Formula	Symmetry	System	Functional	Result
Hf2RuZn	P4/mmm	(110)-oriented surface, t_film = 6.8 Å	r²SCAN	average nearest-neighbour interatomic distance 2.742 angstrom; z_max − z_min of the slab's atomic positions 4.646 angstrom; smallest interatomic separation 2.655 angstrom
MgZrZn2	-	(110) film, about 12 Å thick, with Hf for the outermost Mg	PBEsol	average nearest-neighbour interatomic distance 2.787 angstrom; thickness between the outermost atoms 9.458 angstrom; distance from a substituted site to the nearest host atom in the film 2.847 angstrom
CuHgIS	Pna21	(010)-oriented surface, t_film = 4.2 Å	r²SCAN	average nearest-neighbour interatomic distance 2.335 angstrom; z_max − z_min of the slab's atomic positions 2.996 angstrom; smallest interatomic separation 2.174 angstrom
hcp Au	-	(11-20)-oriented surface, t_film = 5.7 Å	r²SCAN	average nearest-neighbour interatomic distance 2.691 angstrom; z_max − z_min of the slab's atomic positions 3.923 angstrom; smallest interatomic separation 2.691 angstrom
CuNiRu	Imm2	(010)-oriented surface, t_film = 5.4 Å	PBEsol	average nearest-neighbour interatomic distance 2.494 angstrom; z_max − z_min of the slab's atomic positions 3.656 angstrom; smallest interatomic separation 2.455 angstrom
GeInO3	P-31m	(10-10)-oriented surface, t_film = 4.6 Å	HSE06	average nearest-neighbour interatomic distance 1.839 angstrom; z_max − z_min of the slab's atomic positions 2.985 angstrom; smallest interatomic separation 1.788 angstrom
SrMg2PtSi	I4mm	(100) surface, 6.6 Å film	r²SCAN	average nearest-neighbour interatomic distance 2.644 angstrom; z_max − z_min of the slab's atomic positions 4.784 angstrom; smallest interatomic separation 2.316 angstrom
CaO3Sn	R-3	(10-11)-oriented surface, t_film = 13.6 Å	HSE06	average nearest-neighbour interatomic distance 2.068 angstrom; z_max − z_min of the slab's atomic positions 13.05 angstrom; smallest interatomic separation 1.922 angstrom
Ag4Al3Cu	P2/m	(110)-oriented surface, t_film = 4.9 Å	r²SCAN	average nearest-neighbour interatomic distance 2.603 angstrom; z_max − z_min of the slab's atomic positions 3.114 angstrom; smallest interatomic separation 2.533 angstrom
Au2AgZn4	R-3m	(0001) surface, 20.7 Å film	r²SCAN	average nearest-neighbour interatomic distance 2.592 angstrom; z_max − z_min of the slab's atomic positions 18.93 angstrom; smallest interatomic separation 2.534 angstrom
Y2SbTe	P4/mmm	(110) surface, 18.3 Å film	r²SCAN	average nearest-neighbour interatomic distance 3.041 angstrom; z_max − z_min of the slab's atomic positions 15.85 angstrom; smallest interatomic separation 2.946 angstrom
PrSn3	-	(111) film, about 8 Å thick, with Pb for the outermost Sn	PBEsol	average nearest-neighbour interatomic distance 3.231 angstrom; thickness between the outermost atoms 5.763 angstrom; distance from a substituted site to the nearest host atom in the film 3.305 angstrom